Calculated properties

[DFT-r2SCAN] TcNiSi2 (P21), (010) surface, no spin: surface formation energy = 1.9 J/m²
[r²SCAN+rVV10] monoclinic CsCu4F12Rb(011) surface (P21) (remark: may be polar): surface formation energy = 0.5 J/m²
[DFT-r2SCAN] Y2PtAs2 (P63/mmc), (10-14) surface: surface formation energy = 1.1 J/m²
[DFT-r2SCAN] monoclinic B4F16KRb3(001) surface (P21/m): surface formation energy = 0.1 J/m²
[DFT-r2SCAN] trigonal Al2CrRu3(10-13) surface (P-3m1): surface formation energy = 2.6 J/m²
[DFT-r2SCAN] tetragonal GaLiS2(102) surface (I-42d): surface formation energy = 0.6 J/m²
[r²SCAN+rVV10] orthorhombic Li7S2Sb(013) surface (Imm2): surface formation energy = 0.4 J/m²
[r²SCAN+rVV10] HgGa2SnAs4 (I-4), (001) surface: surface formation energy = 0.8 J/m²
[DFT-r2SCAN] orthorhombic Ca3Hf2O7(110) surface (Cmc21): surface formation energy = 1.2 J/m²
[DFT-r2SCAN] RbAu (P63/mmc), (10-12) surface: surface formation energy = 0.2 J/m²
[DFT-r2SCAN] monoclinic GeO4Tc(100) surface (P21/c): surface formation energy = 1.7 J/m²
[DFT-r2SCAN] orthorhombic BMnW(103) surface (Fmmm): surface formation energy = 2.8 J/m²
[DFT-r2SCAN] tetragonal Co3Ga4Mn(104) surface (P4/mmm): surface formation energy = 1.4 J/m²
[r²SCAN+rVV10] tetragonal Co4Ge4Mo3Zn(211) surface (I-42m), ISPIN = 1 (remark: may be polar): surface formation energy = 2.7 J/m²
[DFT-r2SCAN] Na2Mg3Pb2 (P-42c), (110) surface: surface formation energy = 0.4 J/m²
[DFT-r2SCAN] tetragonal AgAuSe2(103) surface (P42/mmc): surface formation energy = 0.3 J/m²
[DFT-r2SCAN] kagome FeSn (P6/mmm), (10-10) surface: surface formation energy = 1.0 J/m²
[DFT-r2SCAN] cubic CoMnRhSb(211) surface (F-43m): surface formation energy = 1.5 J/m²
[DFT-r2SCAN] cubic Fe4MoTi(331) surface (F-43m): surface formation energy = 2.7 J/m²
[DFT-r2SCAN] tetragonal Au2BaO2(100) surface (I41/amd): surface formation energy = 0.6 J/m²
[DFT-r2SCAN] Heusler GaPd2Sc(211) surface: surface formation energy = 1.5 J/m²
[DFT-r2SCAN] tetragonal Si3VW4(321) surface (I4/mcm): surface formation energy = 2.6 J/m²
[r²SCAN+rVV10] orthorhombic RbSb(100) surface (P212121): surface formation energy = 0.3 J/m²
[r²SCAN+rVV10] Ca2SnS4 (Pbam), (010) surface: surface formation energy = 0.7 J/m²